substrate-free HfO2 film 6 cation layers thick, cut parallel to the (010) plane of the monoclinic P21/c crystal, each face with 2 O exchanged for NH per 26 Å² by one-shot HSE06 on r2SCAN+rVV10 orbitals and geometries (remark: not checked against measurements; sensitive to the arrangement of H) -> ionization energy shift with respect to the bare film (referenced to the bulk band edge, average of both faces) -2.47 eV